DFT-r2SCAN run on La2Rh3Ge (space group R-3m) finished: ρ0λ along c = 10.75 10⁻¹⁶ Ω m²
DFT-HSE06 run on Sc2Ge2S7 (space group C2/m) finished: computed bandgap energy = 1.44 eV
DFT-r2SCAN run on Nb2PtPd3 (space group Pmm2) finished: formation enthalpy = -0.54 eV/atom
rVV10 run on CdI2-type SnSe2, strained +2.25% in shear between [11-20] and [0001] (remark: doubtful: it relaxed to a cell whose proportions differ from the given one's by over 8%) finished: softest optical mode frequency at q = 0 (negative if unstable) = 115.9 cm⁻¹
PBEsol+DMFT run on L12 CoPt3, strained +2.4% in shear between [110] and [001] finished: maximum long-time d-shell magnetic moment in the paramagnetic phase = 1.753 μ_B, maximum short-time (τ = 0) d-shell moment = 1.985 μ_B
r2SCAN+D3(BJ) run on AgN2Te (space group P-1) finished: formation enthalpy = 0.07 eV/atom
PET-OMAD-S (machine-learned potential) run on Ti6C (space group P-31m), cell parameters taken from Ti6N finished: softest optical mode frequency at q = 0 (negative if unstable) = 154.0 cm⁻¹
DFT-PBEsol run on Mn4Fe2GeSi (space group P-4m2), pressurized to 16 GPa (remark: without LO-TO splitting) finished: top zone-centre optical mode = 410 cm⁻¹
DFT-HSE06 run on KAuTe2 (space group P4/mbm), cell parameters taken from KAuSe2 finished: computed direct band gap = 1.486 eV
DFT-HSE06 run on palmierite-type Sr3V2O8 finished: maximum zone-centre vibrational frequency of the computational cell = 926.1 cm⁻¹
DFT-HSE06 run on V3MoSe2Te6 (space group P3m1), cell parameters taken from W3MoSe2Te6 finished: DOS near EF (about ±0.4 eV) = 0.226 states/eV per atom, spin polarisation of the electronic states near the Fermi level = -6.04 %, largest local magnetic moment (spin contribution) = 1.454 μ_B
Tersoff (force field) run on GeSi2 (space group P3m1), -2.4% uniaxial strain along [0001] finished: mean atomic volume = 20.5 Å³ per atom
DFT-PBEsol run on MgScCo3Ni (space group R3m) finished: formation enthalpy = -0.26 eV/atom
evGW@r2SCAN run on BaMg2As2O8 (space group R-3) finished: computed bandgap energy = 7.59 eV
DFT-PBEsol run on LiAuCl2 (space group I-42d) finished: mean atomic volume = 22.4 Å³ per atom
DFT-r2SCAN run on TaNb2Cr2Mo (space group Cmmm), (010)-plane biaxial strain: +1.2% (remark: without LO-TO splitting) finished: top zone-centre optical mode = 253 cm⁻¹
DFT-PBEsol run on LiYTe2 (space group P-3m1) (remark: without LO-TO splitting) finished: top zone-centre optical mode = 300 cm⁻¹
DFT-r2SCAN run on PdNi2AgSn2 (space group Cmmm), +2.4% biaxial strain parallel to (100), zero out-of-plane strain finished: mean nearest-neighbour (NN) spacing = 2.674 Å, minimum first-shell coordination distance d_min of Pd = 2.734 Å, largest Pd–ligand distance in the first coordination shell = 2.745 Å
DFT-HSE06 run on CoPdSi (space group P4/nmm) finished: DOS near EF (about ±0.4 eV) = 0.382 states/eV per atom
DFT-PBEsol run on Cd4ZnSeTe4 (space group I-4m2), (001)-plane biaxial strain: -0.75% (remark: without LO-TO splitting) finished: top zone-centre optical mode = 185 cm⁻¹
DFT-HSE06 run on Sr2NiZnN (space group P4/mmm) finished: DOS near EF (about ±0.4 eV) = 0.582 states/eV per atom
DFT-PBEsol run on Cd3Zn2Se2Te3 (space group Imm2) finished: orientationally averaged effective hole mass (harmonic average) = 0.150 mₑ, arithmetic mean of the Voigt and Reuss shear moduli = 17.43 GPa, Young's modulus E in the Hill approximation = 46.74 GPa, Poisson's ratio (Voigt–Reuss–Hill average) = 0.341, longitudinal acoustic velocity (polycrystalline average) = 3.537 km/s
vdW-DF3-opt2 run on YCuIn5 (space group P4/mmm) finished: mean atomic volume = 23.0 Å³ per atom
MS0 run on MgScIrGe (space group F-43m) finished: mean atomic volume = 16.0 Å³ per atom